Simulation summary

CuS$_{2}$ (copper disulfide) (Pnnm), (010) single crystal, transport along [001], fully diffuse surface scattering (p = 0) by r2SCAN + a Boltzmann size-effect model (remark: not checked against measurements; its bulk resistivity comes from a calculation that missed its lab check) -> line resistivity at 295 K (5 nm CD, aspect ratio 1) 48.0 uOhm cm, line resistivity at 295 K (10 nm CD, aspect ratio 1) 35.8 uOhm cm, line resistivity at 295 K (20 nm CD, aspect ratio 1) 29.7 uOhm cm
gas-phase reaction GaMe2(NHMe) → GaMe2 + NHMe by PBE0-D3(BJ) (remark: not checked against measurements) -> bond dissociation enthalpy at 298 K 345.3 kJ mol⁻¹, molar reaction entropy Δ_rS_m at 298 K and 1 bar 174 J/(mol K)
SiHSiH* → 2 SiH* on Ru(10$\bar{1}$1) by rev-vdW-DF2 (remark: this method missed its lab check; an adsorbate has partly split) -> E$_{TS}$ − E$_{IS}$, with the adsorbed reactant as initial state 0.72 eV
pair of neutral Br and Ir atoms in vacuum, state: lowest found, energy reference: free atoms by scalar-relativistic MP2 (remark: not checked against measurements; lacks spin-orbit coupling, which matters here) -> interaction energy ΔE$_{int}$ at 1.8 Å 0.749 eV, interaction energy ΔE$_{int}$ at 2 Å -2.137 eV, interaction energy ΔE$_{int}$ at 2.2 Å -3.013 eV
the reaction CCHCHO* → CCHCO* + H* on Ir(111) by optB88-vdW//rev-vdW-DF2 (remark: not checked against measurements) -> reaction energy for separately adsorbed reactants and products -0.04 eV
otherwise Cl-terminated Si(001)-(2×1), reaction Si3H8(g) → SiH(SiH3)2* + H* (dissociative adsorption) at the two atoms of one dimer (bare Si and bare Si), A$_{cell}$ = 2.36 nm² by HSE06-D3(BJ)//r2SCAN+rVV10 (remark: not checked against measurements) -> pre-reaction adsorption energy (negative = energetically favorable) -1.01 eV, ΔE$_{rxn}$ (separated reactants → product) -2.75 eV
aniline on the clean W(110) surface, associative (non-dissociative) adsorption at 0.88 nm⁻² by r2SCAN+rVV10 -> E$_{def}$(surface) 0.31 eV, distortion energy of the adsorbate, E$_{dist}$,ads 2.19 eV, interaction energy of adsorbate and substrate frozen in their adsorbed geometries -6.19 eV, nonlocal correlation contribution to the adsorption energy (dispersion) -0.82 eV
free-standing HfO$_{2}$ slab (parent phase: polar orthorhombic Pca21, orientation: (011), cation layers: 8), polar along c, peroxide formed by adding 3 O to each face of the 37 Å² cell by r2SCAN+rVV10 (remark: not checked against measurements) -> average metal–oxygen bond distance for O bonded to 3 cations at the negatively poled surface 2.07 angstrom, mean Bader charge on O atoms coordinated to 3 cations on the negatively poled surface -1.27 e, mean bond length of peroxide O bound to 1 cation (at the polarization's negative face) 2.01 Å, mean Bader charge of peroxide O bound to 1 cation (at the polarization's negative face) -0.53 e, mean bond length of peroxide O bound to 2 cations (at the polarization's negative face) 2.27 Å, mean Bader charge of peroxide O bound to 2 cations (at the polarization's negative face) -0.56 e
As dangling bond with two Ga and one Al back bonds near the interface between Al$_{2}$O$_{3}$ and As-terminated GaAs(001), GaAs side of interface 2 with Al$_{2}$O$_{3}$ (lower GaAs(001) face, As-terminated), distance 1.0 Å by r2SCAN meta-GGA (remark: one site in one model; the same calculation in HSE06 failed its lab check on Si and SiC) -> (+1/-1) charge transition level above the VBM of GaAs 0.79 eV
gas-phase electron-impact dissociative ionization RuBr(CO)$_{2}$ + e⁻ → Br⁺ + Ru(CO)$_{2}$ + 2e⁻ by r2SCAN-D4//ωB97X-D3(BJ) (remark: not checked against measurements) -> minimum energy thermochemically required for the reaction at 0 K 15.41 eV
uncharged aqueous species [Hf(H$_{3}$SiO$_{4}$)$_{2}$(OH)$_{2}$(H$_{2}$O)$_{2}$], octahedral, singlet, ligand bound by 2 O, protonated at O ×6; ligand, in any protonation state: silicate by ωB97M-V/SMD//B3LYP-D4 with 12 explicit outer waters -> total outer-water charge (IAO) 0.26 e
PdF$_{3}$⁻ + F dissociation channel of electron attachment to an isolated PdF$_{4}$ molecule by CCSD(T)//ωB97X-D3(BJ) (remark: not checked against measurements; a large triples correction) -> minimum energy thermochemically required for the reaction at 0 K -3.31 eV
polar orthorhombic (Pca21) HfO2 with La on 6.25% of the cation sites, Ce on 3.12% of the cation sites and compensating vacancies on 1.56% of the O sites, stress-free, one quasi-random Hf29La2CeO63 cell, single domain, axis 1 the long one and 3 along the polarization as counted from fluorite by DFT-LDA (remark: not checked against measurements) -> elastic tensor component C$_{11}$ 382 GPa, elastic tensor component C$_{22}$ 377 GPa, elastic tensor component C$_{33}$ 381 GPa, elastic tensor component C$_{23}$ 137 GPa, elastic tensor component C$_{13}$ 133 GPa, elastic tensor component C$_{12}$ 155 GPa
polar orthorhombic (Pca21) Hf0.5Zr0.5O2 with Bi on 18.8% of the cation sites and compensating vacancies on 4.69% of the O sites, stress-free, one quasi-random Hf13Zr13Bi6O61 cell, single domain, axis 1 the long one and 3 along the polarization as counted from fluorite by r2SCAN meta-GGA (remark: not checked against measurements) -> thin-film piezoelectric coefficient d33,f along c, substrate-clamped 0.04 pm/V
alpha-quartz silica, substitutional S impurity at the O site neighboring a substitutional N impurity at the O site (S$_{\mathrm{O}}$–N$_{\mathrm{O}}$), charge 0, C1 symmetry, atom: the defect's N, with 2 Si as neighbours by r2SCAN meta-GGA -> highest single-atom vibrational wavenumber with all other atoms frozen 1009 1/cm, single-atom vibrational frequency along the axis of intermediate stiffness with all other atoms frozen 464 1/cm, single-atom vibrational frequency in the softest direction with all other atoms frozen 321 1/cm
Cu adatom at a close-packed step edge on Cu(100) by r2SCAN+rVV10 -> closest Cu contact distance at the base of the step 2.38 angstrom, net Bader charge at the bottom of the step 0.00 e, unsigned Hirshfeld atomic spin moment at the foot of the step 0.00 Bohr magnetons
Cl-covered Mo(321) surface (atomic Cl adlayer), slab cell with a surface area of 1.11 nm² by optB88-vdW//rev-vdW-DF2 (remark: the surface itself rearranges; a forced packing, past saturation) -> average formation energy per adsorbate at a coverage of 14.4 nm⁻², relative to gas-phase Cl$_{2}$ -2.00 eV
amorphous InGaZnO4 of low density (4.75 g/cm³), O atom (bonded to 1 In, 1 Ga and 1 Zn at 1.84 to 2.12 Å), defect-free, quenched sample 8 by r2SCAN meta-GGA (remark: such values missed their lab check; a learned potential made the glass) -> electric quadrupole coupling constant C_Q of the O-17 nucleus -4.15 MHz, asymmetry η$_{Q}$ of the quadrupole coupling tensor 0.68
C15 TiCr$_{2}$ by RPBE (remark: not checked against measurements) -> Fermi surface area (both spin channels included) 23.0 Å⁻², Fermi velocity averaged over the Fermi surface 4.22 ×10⁵ m/s, electronic density of states at the Fermi energy, N(E$_{F}$) 0.536 states/(eV atom)
a-GaZnO (Ga:Zn = 5:1), Ga atom (neighbours O at 1.86, 1.87, 1.91 and 1.91 Å; nearest metal Ga at 2.84 Å; 1.83 Å from the defect) at an O vacancy (charge +1; the missing O was bonded to 3 Ga; nearest metals Ga at 1.7 Å, Ga at 1.8 Å, Ga at 2.3 Å, Ga at 3.4 Å and Ga at 3.4 Å) by HSE06 on r2SCAN geometries (remark: not checked against measurements; a learned potential made the glass; this method's Ga and In couplings were 30 to 70% too small in two measured radicals; the isotropic part lacks core polarization; this form is never the stable one in HSE06) -> isotropic ⁶⁹Ga hyperfine interaction A$_{iso}$ 332 MHz, ⁶⁹Ga hyperfine tensor eigenvalue closest to zero 302 MHz, principal ⁶⁹Ga HFCC (middle in magnitude) 306 MHz, ⁶⁹Ga HFC tensor principal value of greatest magnitude 389 MHz
β-Si$_{3}$N$_{4}$(0001) functionalized with NH$_{2}$ at 6.0/nm² and NH at 6.0/nm², band of the rock of NH2 bonded to Si (the higher in wavenumber of 2 such; 4 modes per cell) at the reacting site after the step N-H* + MoF6 → N-MoF5* + HF, 1.5 nm² per periodic cell by r2SCAN+rVV10 (remark: not checked against measurements; the product may have lower forms) -> IR intensity per cell from the dynamic dipole normal to the surface 20 km/mol
Sn cluster of 6 atoms on the hydroxylated α-Al$_{2}$O$_{3}$(0001) surface, with 15.3 bridging OH per nm², without surface reaction by rev-vdW-DF2 (remark: the same calculation in r2SCAN+rVV10 missed its lab check; the flat form isn't level) -> energy of the heaped or upright form less the flat-lying form -0.86 eV
individual Mo atom on the (0001) surface of Co by r2SCAN+rVV10 (remark: this method missed its lab check on barriers; functionals disagree on its spin) -> lowest hopping diffusion barrier 0.231 eV
amorphous In-Ga-Zn-O (In:Ga:Zn = 1:3:2), Zn atom (bonded to 6 O; to 4 O without the defect; 3.93 Å from the defect) at an O vacancy holding one H (charge -1; as H on metal; the missing O was bonded to 1 In and 2 Ga; nearest metals Ga at 1.5 Å, Ga at 1.7 Å, In at 2.7 Å, Zn at 3.1 Å and In at 3.5 Å) by r2SCAN meta-GGA (remark: such values missed their lab check; a learned potential made the glass; metals trap two of the electrons, and in HSE06 such forms are almost never as stable as charge +1) -> zinc-67 quadrupolar coupling C_Q -20.1 MHz, asymmetry η$_{Q}$ of the quadrupole coupling tensor 0.76